{"compound": "ScInN2", "space_group": "Cmmm", "method": "PBE", "remark": "doubtful: it includes the strain energy of another functional's geometry", "formation enthalpy [eV atom⁻¹]": -0.7}
{"compound": "CaTaB4C4", "space_group": "P4/m", "method": "PBE", "remark": "doubtful: it includes the strain energy of another functional's geometry", "formation enthalpy [eV atom⁻¹]": -0.1}
{"compound": "HfZrSi2O8", "space_group": "Immm", "method": "SevenNet-0 (machine-learned potential)", "formation enthalpy [eV atom⁻¹]": -2.9}
{"compound": "BiVP2Br2", "space_group": "P-6m2", "method": "vdW-DF2", "remark": "doubtful: it includes the strain energy of another functional's geometry", "formation enthalpy [eV atom⁻¹]": -0.5}
{"compound": "ScSbO4", "space_group": "I-4", "method": "revPBE+D3(BJ)-ATM", "formation enthalpy [eV atom⁻¹]": -1.9}
{"compound": "Ga4B2N3Sb3", "space_group": "Cm", "method": "r²SCAN", "formation enthalpy [eV atom⁻¹]": 0.1}
{"compound": "La3RuAl2O9", "space_group": "P4/mmm", "method": "vdW-DF", "remark": "doubtful: it includes the strain energy of another functional's geometry", "formation enthalpy [eV atom⁻¹]": -3.0}
{"compound": "Li2AgF4", "space_group": "Cmmm", "method": "PBEsol", "remark": "doubtful: it includes the strain energy of another functional's geometry", "formation enthalpy [eV atom⁻¹]": -2.1}
{"compound": "BiScN2", "space_group": "C2/m", "method": "PBEsol", "formation enthalpy [eV atom⁻¹]": -0.6}
{"compound": "tetragonal spinel lithium zinc niobate", "method": "PBE", "formation enthalpy [eV atom⁻¹]": -2.2}
{"compound": "Ti3Mo3Al2C4", "space_group": "P3m1", "method": "PBE", "remark": "doubtful: it includes the strain energy of another functional's geometry", "formation enthalpy [eV atom⁻¹]": -0.5}
{"compound": "Bi4MnO8", "space_group": "P6_3mc", "method": "PBE+U", "formation enthalpy [eV atom⁻¹]": -1.5}
{"compound": "Mn3Al4O6F6", "space_group": "I-43m", "method": "PBE+U", "formation enthalpy [eV atom⁻¹]": -2.7}
{"compound": "W2Ta", "space_group": "I4/mmm", "method": "SevenNet-0 (machine-learned potential)", "formation enthalpy [eV atom⁻¹]": -0.2}
{"compound": "MnFe", "space_group": "Pm-3m", "method": "LDA", "formation enthalpy [eV atom⁻¹]": 0.1}
{"compound": "GST124", "space_group": "I-4m2", "method": "LDA", "remark": "doubtful: it includes the strain energy of another functional's geometry", "formation enthalpy [eV atom⁻¹]": 0.0, "observed": "GeSb2Te4 (phase not stated): formation enthalpy = -92 kJ/mol"}
{"compound": "EuPdSi3", "space_group": "Cmmm", "method": "PBE+U", "formation enthalpy [eV atom⁻¹]": -0.5}
{"compound": "GeSc2Te4", "space_group": "I-4m2", "method": "PBE", "formation enthalpy [eV atom⁻¹]": -0.8}
{"compound": "Nb3IrNi2", "space_group": "Pmma", "method": "PBE", "formation enthalpy [eV atom⁻¹]": -0.3}
{"compound": "B3V3N8", "space_group": "P-6", "method": "PBE", "remark": "doubtful: it includes the strain energy of another functional's geometry", "formation enthalpy [eV atom⁻¹]": -0.5}
{"compound": "HfTiC2", "space_group": "P4/mmm", "method": "PBEsol", "formation enthalpy [eV atom⁻¹]": -0.9}
{"compound": "In2PSb", "space_group": "C222", "method": "PET-OMat-S (machine-learned potential)", "formation enthalpy [eV atom⁻¹]": 0.1}
{"compound": "Sc2TaBiN4", "space_group": "P-6m2", "method": "PBE", "formation enthalpy [eV atom⁻¹]": -1.0}
{"compound": "tin diselenide", "system": "free-standing 2D crystal", "method": "PW91", "formation enthalpy [eV atom⁻¹]": -0.3}
{"compound": "CrVCN", "space_group": "P4/mmm", "method": "LAK", "remark": "doubtful: it includes the strain energy of another functional's geometry", "formation enthalpy [eV atom⁻¹]": -0.4}
{"compound": "Y3ScO6", "space_group": "Cmc21", "method": "PBEsol", "formation enthalpy [eV atom⁻¹]": -3.6}
{"compound": "inverse spinel cadmium stannate", "space_group": "Imma", "method": "SevenNet-l3i5 (machine-learned potential)", "formation enthalpy [eV atom⁻¹]": -1.3}
{"compound": "HfZr3S8", "space_group": "I-42m", "method": "SevenNet-0 (machine-learned potential)", "formation enthalpy [eV atom⁻¹]": -1.4}
{"compound": "La2BAlO6", "space_group": "P4/mmm", "method": "PBEsol", "formation enthalpy [eV atom⁻¹]": -3.0}
{"compound": "NaAsNI", "space_group": "R3m", "method": "r2SCAN+D3(BJ)", "remark": "doubtful: it includes the strain energy of another functional's geometry", "formation enthalpy [eV atom⁻¹]": 0.0}
{"compound": "V3Rh2PtGa3", "space_group": "P-62m", "method": "PBE", "formation enthalpy [eV atom⁻¹]": -0.4}
{"compound": "titanium orthosilicate", "space_group": "Cmmm", "method": "PBEsol", "formation enthalpy [eV atom⁻¹]": -2.9}